Na3Sm2SbTe6 (C2/m) / r²SCAN+rVV10 shifted to the HSE06 gap / refractive index at long wavelengths: 2.97 / electronic permittivity: 8.85 / refractive index at 589 nm: 3.65 / birefringence at long wavelengths: 0.264 / birefringence at 589 nm: 0.633 / onset of direct absorption at 1 per μm: 2.35 eV
rhombohedral BiY3K4Se8 (R-3m, no. 166) / r²SCAN+rVV10 / field gradient Vzz (Y): 1.23 ×10²¹ V/m² / field gradient's asymmetry (Y): 0.18 / field gradient Vzz (Bi): -5.53 ×10²¹ V/m² / field gradient's asymmetry (Bi): 0.00 / quadrupole coupling size (Bi): 56.4 MHz / highest NQR line (Bi): 9.40 MHz